Computed values

HISS predicts that a (110)-oriented film of V2MoPd (thickness ~11 Å, Pt replacing the outermost Pd atoms) has an average DOS within approximately ±0.2 eV of the Fermi level of 0.562 states/eV per atom.

HSE06 hybrid DFT predicts that hexagonal ScZrSe3 (P-6c2) has an enthalpy of formation of -1.7 eV atom⁻¹.